Computed values

Crystal, Symmetry, System, Theory, Result
DyBi2O4Br, P4/mmm, at 600 K, r2SCAN, third-order force as a percentage of the second-order force for classical thermal displacements 21; percent 4-phonon contribution to τ⁻¹ of heat-carrying phonons 16; percentage contribution of tunneling to thermal conductivity 10
magnesium cadmium zinc sulfide Mg2CdZnS4, I-42m, at 300 K, r2SCAN, frequency below which phonons contribute 50% of κL 40 cm^-1; frequency below which phonons contribute 90% of κL 135 cm^-1